| Compound | Case | Method | Cl-Cl distance at the transition state, a bond that the reaction breaks [Å] | ω<sub>imag</sub> at the TS, lower bound on its absolute value [1/cm] |
|---|---|---|---|---|
| Si(100)-(2×1) surface with every surface dimer terminated by one H per atom | etch step Cl2(g) → Cl (on a further Si) + Cl (on the site's own Si and its neighbour Si), with the surface's Si-Si (the named bond) parted (the first reaction of Cl2 near the Si-Si dimer bond of (*Si)2(*SiH)SiCl), in-plane supercell area: 1.18 nm2 | r2SCAN+rVV10 | 2.18 | 109 |